| Formula | Space group | System | Method | Remark | Result |
|---|---|---|---|---|---|
| TaZnCd₂In₃ | C2/m | in the unit cell of VZnCd₂In₃ | vdW-DF | - | density of states within about 0.2 eV of the Fermi level 0.249 states/eV per atom |
| Ge2SeTe | - | sheet, -0.75% biaxial strain in its plane | evGW0@PBEsol | - | calculated smallest direct gap 0.909 eV |
| YNi₂Zn | Pmma | - | r2SCAN | - | calculated band gap 0.00 eV |
| Ba₂UCuO₆ | I4/mmm | - | PBEsol+U | - | net magnetic moment 0.10 μB/atom |
| MnPdP | Pmmn | AFM ↑↓↑↓ | PBEsol | - | volume 12.6 Å³/atom |
| Pb₂Sn₂Se₃Te | P4mm | - | r2SCAN | - | hole mass (harmonic mean over directions) 0.256 m_e |
| CuCd₂GaS₄ | Pmn2₁ | - | r2SCAN | - | mean electron effective mass 0.15 m_e |
| HfPd2In | P4/mmm | - | HSE12s | - | volume 18.2 Å³/atom |
| Heusler CrNi₂Al | - | - | r2SCAN | - | lattice constant a 5.773 Å; density 6.780 g/cm³; mean distance to the nearest neighbour 2.500 Å |
| C4H4N2O3 | P-1 | - | rVV10 | doubtful | hole mass (harmonic mean over directions) 4.552 m_e |
| HfTi2PdNi3P4 | Pm | - | HSE06 | - | density of states within about 0.4 eV of the Fermi level 0.170 states/eV per atom |
| Mo₃Ge | Pm-3m | - | MVS | - | density of states within about 0.2 eV of the Fermi level 0.826 states/eV per atom; mean Fermi velocity 4.314 10⁵ m/s |